DFT (PBEsol) gives monoclinic Ba<sub>2</sub>SrCdGe<sub>4</sub>Si in Cm, monoclinic a mixing energy relative to Sr<sub>3</sub>CdGe<sub>4</sub>Si and Ba<sub>3</sub>CdGe<sub>4</sub>Si in the Cm structure of 2.208 meV per atom. DFT-LDA predicts that monoclinic BaSr<sub>2</sub>CdGe<sub>4</sub>Si in Cm, monoclinic (remark: doubtful: it includes the strain energy of another functional's geometry) has a mixing energy relative to Sr<sub>3</sub>CdGe<sub>4</sub>Si and Ba<sub>3</sub>CdGe<sub>4</sub>Si in the Cm structure of 13.54 meV per atom.